Calculated properties

Crystal, Symmetry, Method, Remark, Formation energy [eV/atom]
GaAlNAs, No. 115, optB88-vdW, doubtful: it includes the strain energy of another functional's geometry, -0.52